ordered Mg0.5Zn0.5O (P3m1, No. 156) was studied in GGA-PBE, where its G_VRH equals 44.42 GPa, its isotropic Young's modulus in the Voigt–Reuss–Hill (VRH) scheme equals 118.9 GPa and its energy relative to the Cmmm phase (form 1) equals -23.03 meV atom⁻¹.
Co3Fe (Pm-3m, No. 221) was studied in PET-OMat-S (machine-learned potential), where its G_VRH equals 76.09 GPa, its isotropic Young's modulus in the Voigt–Reuss–Hill (VRH) scheme equals 200.4 GPa, its elastic modulus C11 equals 234.8 GPa, its elastic modulus C12 equals 156.7 GPa, its elastic modulus C44 equals 118.7 GPa and its Voigt-Reuss-Hill Poisson ratio ν_VRH equals 0.317.